According to LAK on r2SCAN geometries, an O atom (bonded to 2 In and 1 Ga; 1.64 Å from the defect) at interstitial H (charge +1; as a hydroxyl; nearest metals Ga at 2.3 Å, In at 2.4 Å, Ga at 2.6 Å, In at 3.0 Å and In at 3.4 Å) in amorphous In-Ga oxide (In:Ga = 2:1) (remark: such values missed their lab check; a learned potential made the glass; the sign means little, as η is near 1) has a ¹⁷O QCC (C_Q) of 2.30 MHz.
At the LAK on r2SCAN geometries level, an O atom (bonded to 2 In, 1 Ga and 1 Zn; 3.07 Å from the defect) at an O vacancy holding two H (charge +2; as one H on metal and a hydroxyl; the missing O was bonded to 3 In; nearest metals In at 2.1 Å, In at 2.1 Å, In at 2.2 Å, In at 3.0 Å and In at 3.5 Å) in amorphous In-Ga-Zn-O (In:Ga:Zn = 4:1:1) (remark: such values missed their lab check; a learned potential made the glass; the structure isn't a minimum in HSE06; the sign means little, as η is near 1) shows a ¹⁷O QCC (C_Q) of -2.62 MHz.